## CN₂Ta₃ in #40
PBE results
electronic DOS in a window of about ±0.4 eV centered on the Fermi energy: 0.223 states/eV per atom

## B20 AlPt in #198
SevenNet-0 (machine-learned potential) results
volume: 14.9 Å^3/atom

## CoCuNb₂Sn₂ in #156, (11-20) surface plane, 8.7 Å slab
PBEsol results
workfunction: 4.50 eV

## Mg2SnGeO6 in R3
PBEsol results
CBM effective mass: 0.27 m₀

## K2PtCl6-type Cl₆Rb₂Te, (111) surface plane, 6.1 Å slab
HSE06@PBE results
calculated lowest direct bandgap: 3.773 eV

## AsTa in #109, (100) surface plane, 5.2 Å slab
PBE results
workfunction: 4.65 eV

## Mg2HgZnTe4 in R3m, (11-20) surface, 4.6 Å film
PBE results
surface energy σ: 0.18 J/m^2

## Zr3CN in R3c, F substituting for C, 1 in 6
PBE results
energy of substitution: -2.31 eV

## NbO₅Ta in #12
MACE-MPA-0+D3(BJ) (machine-learned potential) results
volume: 14.2 Å^3/atom

## InSb₃Te₆ in #8
PBE+D3 results
remark: doubtful
electronic DOS in a window of about ±0.2 eV centered on the Fermi energy: 0.085 states/eV per atom

## LaMnSi2 in Cmcm, (001) surface, 8.1 Å film
r2SCAN results
electronic DOS in a window of about ±0.2 eV centered on the Fermi energy: 0.516 states/eV per atom
spin polarization near the Fermi level: -20.38 %
largest local magnetic moment (spin contribution): 3.469 μ_B

## Al₃CoRhRu in #38, neutral vacancy on the rhodium sublattice (VRh), 24-atom supercell
LAK results
electronic DOS in a window of about ±0.4 eV centered on the Fermi energy: 0.312 states/eV per atom

## Ag3NbS4 in P-43m
PBE results
E_f: -0.54 eV atom⁻¹

## wurtzite GaAs in P63mc, (10-10) surface, 10.5 Å film
PBEsol results
remark: doubtful: it includes the strain energy of another functional's geometry
surface energy σ: 0.58 J/m^2
experiment: GaAs (zinc-blende, F-43m): surface energy = 0.86 J/m² ((110) face)

## hcp Pd, neutral carbon interstitial (Cᵢ), 36-atom supercell
PBEsol results
remark: doubtful
electronic DOS in a window of about ±0.4 eV centered on the Fermi energy: 1.483 states/eV per atom

## CaGe₂Pd₂ in #139
LDA results
electronic DOS in a window of about ±0.2 eV centered on the Fermi energy: 0.536 states/eV per atom

## vacancy-ordered double perovskite Rb2SnCl6 in Fm-3m, neutral Rb vacancy, 36-atom cell, from the pure elements
PBEsol results
E_f: 5.40 eV

## IrNiSi₂ in #31, (100) surface plane, 3.4 Å slab
r2SCAN results
workfunction: 4.60 eV

## T′-phase CuLa₂O₄, (100) surface plane, 4.0 Å slab
PBEsol results
workfunction: 4.46 eV

## AlAuC₂N₄ in #12, boron dopant on a carbon site (BC), 25% B doping
LDA results
calculated largest energy gap near the Fermi level: 1.798 eV
calculated energy gap between occupied and unoccupied states: 0.000 eV

## Cd₄S₃Se₂Zn in #44, (100) surface plane, 6.2 Å slab
optB86b-vdW results
electron affinity (EA): 4.23 eV

## AlLaO₆Y₂ in #146, strontium dopant on an yttrium site (SrY) (site 1 of 2), 1 out of 6
PBEsol results
net spin magnetisation per cell: 1 μ_B
largest local magnetic moment (spin contribution): 0.119 μ_B

## AgInTi₂ in #99, (110) surface plane, 9.3 Å slab
optB88-vdW results
remark: doubtful: it includes the strain energy of another functional's geometry
surface energy σ: 1.26 J/m^2

## C₃Hf₂Zr in #164, neutral vacancy on the zirconium sublattice (VZr), vs. pure elements, 24 atoms/cell
PBEsol results
E_f: 9.65 eV